The initial uptake of MoOCl4 after the inhibitor aniline (100 Pa; a full layer wherever it stays) on bare W(110) vs. a-SiO2 (4.1 OH/nm²) (P_prec = 10 Pa) was studied in transition-state theory on r²SCAN+rVV10 (no better than guessing on published processes) (remark: this method missed its lab check on sticking probabilities; first steps on ideal surfaces, not a film's selectivity; one patch of a glass that a learned potential made; the slab has a lower form; this approach missed its lab check on selectivity; uptake on W(110) may be too high), where its base-10 logarithm of the uptake rate on W(110) relative to SiO2 at 250 °C equals 1.2, its base-10 logarithm of the uptake rate on W(110) relative to SiO2 at 400 °C equals 1.8 and its base-10 logarithm of the uptake rate on W(110) relative to SiO2 at 550 °C equals 2.3. Within r2SCAN meta-GGA, Mg,W-codoped polar orthorhombic ZrO2 (Pca2₁) with 3.12% Mg and 3.12% W on the cation sites (0 GPa, Zr30MgWO64 quasirandom supercell, single configuration) (remark: not checked against measurements) is found to have an a of 5.283 angstrom, a lattice constant b of 5.062 angstrom and a c lattice parameter of 5.091 angstrom. Within HSE06 on r²SCAN geometries, a Ga atom (bonded to 4 O; 3.91 Å from the defect) at an O vacancy holding one H (charge -1; as H on metal; the missing O was bonded to 2 Ga and 1 Zn; nearest metals Ga at 1.9 Å, Zn at 2.1 Å, Ga at 2.7 Å, Ga at 3.1 Å and Zn at 3.4 Å) in a-InGaZnO4 (remark: such values missed their lab check; a learned potential made the glass; it may ionize in a larger cell; metals trap two of the electrons, and in HSE06 such forms are almost never as stable as charge +1) is found to have a ⁷¹Ga C_Q of -12.4 MHz. Within rev-vdW-DF2//r²SCAN+rVV10, the reaction H(g) → H(surface) on initially unpassivated AlN(10-10) with hydrogen adsorbed to an areal density of 13.0 atoms/nm² (0.93 nm² supercell) (remark: not checked against measurements) is found to have an average reaction energy from zero to this coverage of -3.21 eV. SiH3N(CH3)2* → N(CH3)2* + SiH3* on Si-terminated tetragonal MoSi2(112) was studied in harmonic transition-state theory on r²SCAN+rVV10//rev-vdW-DF2 (remark: the same calculation in rev-vdW-DF2 missed its lab check on barriers), where its log10 k_fwd (s⁻¹) at 200 °C equals 7.5, its log10 k_fwd (s⁻¹) at 300 °C equals 8.3, its log10 k_fwd (s⁻¹) at 400 °C equals 8.9, its common logarithm of the rate constant of the back reaction in s⁻¹ per site, at 300 °C and unit coverages equals 1.2 and its log10 of the reactive uptake coefficient per gas-surface collision at T = 300 °C equals 0.0. a pair of neutral Sc and I atoms in vacuum (spin treatment: unrestricted, state: lowest found) was studied in scalar-relativistic Hartree-Fock (remark: unlike r2SCAN's), where its net number of unpaired spins at a separation of 1.3 Å equals 4 and its net number of unpaired spins at a separation of 1.6 Å equals 0.00. The band of the symmetric N-H stretch of weakly hydrogen-bonded NH2 bonded to Si (7 modes per cell) at the reacting site before the step N-H* + MoF6 → N-MoF5* + HF on β-phase Si3N4 (0001) surface with areal densities of 6.0 NH2/nm² and 6.0 NH/nm² (1.5 nm² surface cell) was studied in r²SCAN+rVV10, where its average length of the bonds undergoing the stretching vibration equals 1.011 angstrom, its bond-projected interatomic force constant in Cartesian coordinates equals 41.8 eV/Å² and its H···N H-bond distance equals 2.24 angstrom. the dissociation of adsorbed N2H4 into adsorbed NH2NH and H on Mo(111) was studied in rev-vdW-DF2 (remark: not checked against measurements), where its ΔEr (each adsorbed species calculated separately) equals -1.15 eV. Within r²SCAN on r²SCAN+rVV10 geometries, one Kr atom in a-SiO2 with a low mass density (deepest energy well in a single cell, centered 3.49 Å from the closest atom of the undisturbed matrix, with a closest contact of 3.51 Å between Kr and O) (remark: not checked against measurements; the glass is a bond-switching model) is found to have a dissolution energy (referenced to the free gas, negative if favorable) of -0.08 eV. thermal ALD of TiSi on Si-terminated TiSi(210) (axes b < c < a) from TiCl4, then Si3H8 (doses: 10 Pa for 2 s then 100 Pa for 10 s, with 5 s purges) was studied in a mean-field microkinetic model on rev-vdW-DF2 (worse than guessing on published processes) (remark: this model missed its lab check; some by-products' volatility is assumed; no growth of TiSi; that may be false, as this functional puts deposition too far uphill), where its net Si deposition per ALD cycle at 100 °C equals 0.00 atoms/nm², its net Ti deposition per ALD cycle at 100 °C equals 0.00 atoms/nm², its net Si deposition per ALD cycle at 200 °C equals 0.00 atoms/nm², its net Ti deposition per ALD cycle at 200 °C equals 0.00 atoms/nm², its net Si deposition per ALD cycle at 300 °C equals 0.00 atoms/nm² and its net Ti deposition per ALD cycle at 300 °C equals 0.00 atoms/nm². A C atom (bonded to 3 H and Pt, and to Ti of the surface) of intact adsorbed Pt(MeCp)Me3 on clean C54-TiSi2(001) (adsorbed at a surface density of 0.64 × 10¹⁴ per cm²) was studied in RPBE ΔSCF on r²SCAN+rVV10 geometries (remark: its lab check passed, but had no case like this; the thin slab distorts; the surface is metastable, as it has a lower form; partly dissociated, with a bond stretched by over 18%; at best metastable, as a reacted form is lower), where its BE(C 1s) relative to the Fermi edge with single-line experimental calibration equals 284.40 eV. Cd(C2H4O7P2)(H2O)4²⁻ (aq) (distorted octahedral, singlet, ligand bound by 2 phosphoryl O, protonated at alcohol O; ligand, in any protonation state: 1-hydroxyethane-1,1-diphosphonate) was studied in ωB97M-V/SMD//B3LYP-D4 with no outer waters, where its lowest Wiberg bond order from Cd to the ligand's phosphoryl O equals 0.11, its highest Wiberg bond order from Cd to the ligand's phosphoryl O equals 0.14, its minimum cadmium–water Wiberg bond index equals 0.08 and its greatest Cd–Ow Wiberg index among the water ligands equals 0.11.